DFT results

In experiments on unstrained BeSe (F-43m), the band gap is 4.0 eV. With HSE06@PBE, we obtain for hexagonal beryllium selenide (space group P6_3mc, No. 186) (under -3% of biaxial strain in the (0001) plane) a calculated widest gap near the Fermi level of 3.590 eV and a calculated gap between filled and empty levels of 3.590 eV.